DFT results

At the PET-MAD-S 1.6 (machine-learned potential) level, Ca₂Cs₂H₂ClF₃ in Fmmm (remark: doubtful: the cell and its end members may not have kept one structure) shows an enthalpy of mixing ΔH_mix from the P4/mmm end members CsCaHF₂ and CsCaHCl₂ of 34.55 meV per atom. According to MACE-MPA-0 (machine-learned potential), Zr2VSi2 in P4/mbm has a frequency of the lowest Γ-point optical mode (negative values denote imaginary frequencies) of 47.26 cm⁻¹. According to DFT-PBEsol, AgLaCaSi₃ in Fmmm has an average DOS within approximately ±0.4 eV of the Fermi level of 0.360 states/eV per atom. At the DD-r²SCANH level, a neutral Cs vacancy in CsMnBr3 in P63/mmc (30-atom cell) (remark: not the ground state) shows a theoretical largest gap near EF of 4.419 eV, a net spin magnetisation per cell of 29 Bohr magnetons and a maximum site-projected spin moment of 4.557 Bohr magnetons. At the DFT-PBEsol level, a neutral Sc vacancy in In₄ScY₂La in R3̄m (32-atom cell) shows an average DOS within approximately ±0.4 eV of the Fermi level of 0.697 states/eV per atom. According to DFT-HSE06, the (001) surface of In2VO5 in Cmcm (15.4 Å film) has an ionization potential of 6.82 eV. At the r²SCAN+rVV10 level, the (10-11) surface of Co2AgSn4 in R-3m (10.7 Å film) shows a workfunction of 4.48 eV. At the DFT-PBEsol level, YPd4Al3 in R-3m shows an average DOS within approximately ±0.4 eV of the Fermi level of 0.416 states/eV per atom. According to GW (G₀W₀@PBEsol), Au₂GeO₃ in Cc has a strong optical absorption onset E_onset at 10 μm⁻¹ of 3.587 eV, an optical reflectivity at a wavelength of 589 nm of 17.14 %, a refractive index at 589 nm of 2.411, a k (589 nm) of 0.060, a refractive index at 193 nm of 1.959 and a k (193 nm) of 1.095. At the HISS level, the (001) surface of NaFeF₃ (sodium iron trifluoride) in Pnma (8.1 Å film) shows a magnetic moment of 0.80 μB/atom. At the DFT-r2SCAN level, Ni₃Te₂Se₄ (110) in C2/m (10.8 Å film) shows a theoretical bandgap energy of 0.00 eV. According to DFT-r2SCAN, Ga on the Al site in AlBa in R3̄m (1 in 14) has a substitutional energy of -0.48 eV.